Computed values

* SrGeCl6 in R-3m, #166: SOGGA (remark: doubtful: it relaxed to a cell whose proportions differ from the given one's by over 8%) CBM effective mass 0.44 m₀
* 4Hb-TaS2 in P63/mmc: rMGGAC calculated band gap Eg 0.00 eV
* Sn3S2Se2Te2 in P3m1, #156, P3m1 order with 33% unlike pairs: DFT-LDA electronic density of states near the Fermi level (within about 0.4 eV) 0.283 states/eV per atom
* HfTiC in P4/nmm, #129: PET-MAD-S 1.6 (machine-learned potential) V/N 13.0 Å³ per atom
* Ba3SrNb2O9 in P-3m1, #164, +2.4% uniaxial strain along [11-20], other dimensions held: DFT (PBEsol) calculated band gap Eg 2.97 eV
* SiH4 in C2/c, #15, at 6 GPa: HSE06+D3 onset energy of strong light absorption (abs. coeff. 10/μm) 7.164 eV, R(589 nm) 8.725 %, 589 nm refractive index 1.838, Im(ñ) at 589 nm 0.000, 193 nm refractive index 2.351, Im(ñ) at 193 nm 0.003
* AlBrI2 in P-1, #2: HSE06+D3 calculated band gap Eg 4.24 eV
* Ba3Ag3Cd2InGe6 in F222: TASK electronic density of states near the Fermi level (within about 0.4 eV) 0.219 states/eV per atom
* Ba2CdSe2F2 in P-4m2, #115: DFT (PBEsol) static relative permittivity 12.2
* IrCo2NiAl4 in R-3m: hybrid DFT (HSE06) formation energy from the elements -0.80 eV per atom
* ErAuCu4 in F-43m: DFT (PBEsol) length of lattice vector a 7.004 angstrom, mass per unit volume 11.95 g/cc, average nearest-neighbor distance ⟨dNN⟩ 2.609 angstrom [observed: a = 7.079 Å (AuBe5 type, 298 K, annealed at 500 C, value read from a graph, X-ray powder diffraction)]
* TiTe3 in P21/m, #11, +1.5% uniaxial strain along [100]: v2-sregTM electronic density of states near the Fermi level (within about 0.2 eV) 0.351 states/eV per atom
* AlB3N4 in Amm2: PET-OMat-S (machine-learned potential) V/N 7.4 Å³ per atom
* U2NiZnSn2 in P-6m2, #187: DFT (PBEsol) length of lattice vector a 4.825 angstrom, lattice parameter c 5.722 angstrom, mass per unit volume 12.05 g/cc, average nearest-neighbor distance ⟨dNN⟩ 2.748 angstrom, distance from zinc to the closest atom in its first coordination shell 2.786 angstrom, longest Zn–neighbour distance in the first coordination sphere 3.176 angstrom
* ZrTeSe4 in C2/m, +3% biaxial strain in the (100) plane, other dimensions held: HSE06+D3 calculated minimum vertical band gap 0.991 eV, orientationally averaged effective hole mass (harmonic average) 0.215 m₀, energy relative to the unstrained structure 17.51 meV/atom, average of the two in-plane principal stresses (tension taken as positive) 3.303 GPa
* C2As2O6S2 in C2/c, #15, at 6 GPa: mBEEF orientationally averaged effective hole mass (harmonic average) 0.884 m₀
* LiAgCrO4 in I-4, #82, +2.4% uniaxial strain along [001]: evGW@r²SCAN calculated minimum vertical band gap 5.705 eV, optical transition energy (median) 9.623 eV
* vacancy-ordered double perovskite Rb2SnCl6 in Fm-3m, #225, on the lattice of Cs2SnCl6: DFT (PBEsol) average nearest-neighbor distance ⟨dNN⟩ 2.717 angstrom, average Rb-site bond length (12 nearest neighbors) 3.653 angstrom
* NiAuCo3In in P-6m2, #187: LAK calculated band gap Eg 0.00 eV
* wurtzite AlN in P63mc, #186, +1.5% shear strain between [1-100] and [11-20]: hybrid DFT (HSE06) average nearest-neighbor distance ⟨dNN⟩ 1.883 angstrom, distance from nitrogen to the closest atom in its first coordination shell 1.883 angstrom, longest N–neighbour distance in the first coordination sphere 1.898 angstrom
* BiSb3S3 in R-3m, #166, +2% biaxial strain in the (0001) plane, other dimensions held: r²SCAN+D3(BJ) average nearest-neighbor distance ⟨dNN⟩ 2.803 angstrom, distance from sulfur to the closest atom in its first coordination shell 2.734 angstrom, longest S–neighbour distance in the first coordination sphere 3.015 angstrom
* L12 LaSn3 in Pm-3m: DFT-LDA (remark: without LO-TO splitting) top zone-centre optical mode 152 1/cm
* CrMnIrNi in Pmmm, #47: DFT (r2SCAN) (remark: not the ground state; doubtful) transverse sound velocity vt of the polycrystalline aggregate 3.620 km s⁻¹, Debye temperature derived from elastic moduli 529.3 K
* WMn2Ni in P4/mmm, #123: r²SCAN-L V/N 12.2 Å³ per atom